| Formula | Space group | System | Theory | Remark | Result |
|---|---|---|---|---|---|
| RuCo6 | #148 | (10-11) facet, 4.1 Å thick film | PBEsol+DMFT | - | largest lasting moment of a d shell in the paramagnet 1.532 μB; largest instantaneous moment of a d shell 1.862 μB; mass enhancement of the quasiparticles 3.499 |
| CoPt3Se8 | R-3m | - | BEEF-vdW | - | density of states within about 0.4 eV of the Fermi level 0.408 states/eV per atom |
| MgTiZn | P4/nmm | (001) surface, 10.3 Å film | DFT-HSE06 | doubtful: it includes the strain energy of another functional's geometry | surface energy 0.65 J/m2 |
| K2Cd2STe2 | #12 | neutral interstitial oxygen (O_i), 28-atom supercell, referenced to the pure elements | DFT-r2SCAN | - | formation energy -0.69 eV |
| Zr3Au2Al | Fd-3m | Ti substituting for Zr, 1 in 12 | AM05 | - | computed gap between filled and empty levels 0.000 eV |
| HfZrMo | I4mm | (100) surface, 6.7 Å film | DFT-HSE06 | - | computed band gap 0.00 eV |
| MgZr3 | #59 | neutral interstitial magnesium (Mg_i), 32-atom simulation cell, Mg-rich chemical potentials | DFT-r2SCAN | - | formation energy 3.20 eV |
| SmPtSi | I41md | (110) surface, 5.9 Å film | DFT-PBEsol | - | surface energy 1.28 J/m2 |
| LaScIn | #129 | tin-for-indium substitution (Sn_In), site fraction 1/8 | DFT (LDA) | - | density of states within about 0.4 eV of the Fermi level 1.358 states/eV per atom |
| LiScI4 | #12 | - | PET-MAD-S 1.6+D3(BJ) (machine-learned potential) | - | lowest optical phonon at the zone centre (negative if imaginary) 54.44 cm⁻¹ |
| TiNi2Cu | #123 | - | r²SCAN-L | - | density of states within about 0.4 eV of the Fermi level 0.513 states/eV per atom |
| Pd2Au4In5Sn3 | #1 | - | DFT-PBEsol | - | density of states within about 0.4 eV of the Fermi level 0.363 states/eV per atom |